[PET-OMAD-S (machine-learned potential)] Cu5S4 (I-42m), V_Cu⁰ (site 1 of 3), 36-atom supercell, Cu-rich conditions: ΔEf = 0.25 eV